First-principles data

Crystal  Symmetry  System  Functional  Remark  Result
monoclinic ZrO2  P21/c, no. 14  O-site N (N_{O}), charge +2, spin 1/2, on the O site with 3 Zr at a mean 2.09 Å, about C1 symmetry, nucleus: Zr with 6 O at 2.06 to 2.27 Å and 1 N at 2.26 Å, 2.26 Å from the atom with the most spin  r2SCAN on HSE06 geometries  the isotropic part is numerically unsure by about 3 MHz; the isotropic part lacks core polarization; in a test radical the isotropic part was over 25% off the all-electron value  isotropic hyperfine parameter a for zirconium-91 9.97 MHz
perovskite SrGeO3  -  stress-free, space group I4/mcm  DFT (PBEsol)  not checked against measurements; its symmetry isn't settled  lowest Γ-point optical phonon frequency (20-atom cell, no LO-TO splitting) 22 cm^-1; maximum optical phonon frequency at Γ (20-atom cell, LO–TO splitting neglected) 772 cm^-1
single substitutional Sb impurity in the surface plane of Ru(0001)  -  -  rev-vdW-DF2  this method missed its lab check on pure metals  energy change on replacing one ruthenium atom with antimony drawn from gaseous SbH3 less 3/2 H2, the removed atom going to solid ruthenium -3.24 eV; segregation energy E_seg with respect to the same type of site at a depth of 4.2 Å (negative if this site is favoured) -2.80 eV
polar orthorhombic (Pca2_1) HfO2, Ce on 6.25% of cation sites, dopants filling adjacent cation planes in turn, planes normal to the polar phase's c axis  -  relaxed lattice, Hf30Ce2O64 simulation cell  DFT (r2SCAN)  not checked against measurements  arithmetic mean of the Voigt and Reuss bulk moduli 217 GPa; modulus of rigidity (Hill average) 112 GPa
F–Pt pair (neutral atoms, isolated)  -  classical trajectories on the repulsive branch of the lowest potential curve found, at the stated c.m. energy  scalar-relativistic LDA  not checked against measurements  σ_MT(E = 100 eV) 3.05 Å²; σ_MT(E = 300 eV) 1.91 Å²; σ_MT(E = 1000 eV) 1.01 Å²; σ_MT(E = 3000 eV) 0.502 Å²
an isolated pair of neutral O and Ir atoms  -  lowest electronic state found, relative to the separate atoms  scalar-relativistic PBE0  not checked against measurements; lacks spin-orbit coupling, which matters here  interaction energy at a separation of 1.4 Å -1.622 eV; interaction energy at a separation of 1.5 Å -3.686 eV
gas-phase dissociation BCl(NMe2)2 → BCl(NMe2) + NMe2  -  -  r2SCAN-D4//ωB97X-D3(BJ)  not checked against measurements  ΔE_diss(0 K) 4.35 eV
the reaction Ta((CH3)3CNH)N* + H* → TaN* + (CH3)3CNH2* on N-terminated ε-TaN(10-11)  -  -  RPBE//rev-vdW-DF2  this method puts whole depositions too far uphill  ΔE_rxn (species adsorbed separately) 0.67 eV
wurtzite Al0.83Sc0.17N with charge-compensating vacancies on 4.17% of cation sites and 4.17% of N sites  -  fully relaxed, single Al38Sc8N46 SQS  hybrid DFT (HSE06)  -  unit-cell parameter a 3.205 angstrom; c 4.951 angstrom
TiCl4 on F-passivated α-Al2O3(0001) with 5.1 terminal and 5.1 bridging F per nm²  -  not dissociated, surface concentration 0.73E14 cm-2  rev-vdW-DF2//r2SCAN+rVV10  not checked against measurements  adsorption energy E_ads (negative = exothermic) -0.66 eV
SiCl4 adsorbed on a bare AlN(10-10) slab  -  not dissociated, surface concentration 1.08E14 cm-2  RPBE-D3//r2SCAN+rVV10  not checked against measurements; at best metastable, as a reacted form is lower in r2SCAN+rVV10  adsorption energy E_ads (negative = exothermic) -0.63 eV
Cu2Al3  P-3m1  interstitial Cl  DFT (r2SCAN)  another form has nearly the same energy  relaxation volume in a 180-site supercell 20.2 Å³; separation between the defect atom and its nearest Al neighbour 2.29 angstrom; net atomic charge of the Cl defect atom from Bader analysis -1.18 e
the gas-phase reaction SnF4(OH2) → SnF4 + H2O  -  -  ωB97M(2)//PBE0-D3(BJ)  not checked against measurements  DH_298 (bond dissociation enthalpy) 68.4 kJ/mol
gas-phase bond fission of SiHFI yielding SiHF + I  -  -  CCSD(T)//ωB97X-D3(BJ)  not checked against measurements  ΔE_diss(0 K) 1.80 eV
aqueous oxidation of the Si-H bond of Si(OSiH3)3-H (a cluster model of silicon's native oxide) by peracetic acid with HF  -  3 extra explicit H2O, preassociated etchant at 1 mol/L, multistep oxidation  LC-ωPBE-D3(BJ)/SMD//B3LYP-D4  this method missed its lab check; the change with temperature is unreliable  per-bond log10 TST rate (rate in s⁻¹) for 1 M preassociated etchant at T = 80 °C -7.7
a free-standing (110) film of 10 cation layers cut from anatase (I41/amd) TiO2  -  bare  r2SCAN+rVV10  not checked against measurements  γ_surf (mean of both faces) 1.51 J/m2; absolute difference in E_vac between the top and bottom surfaces 0.00 eV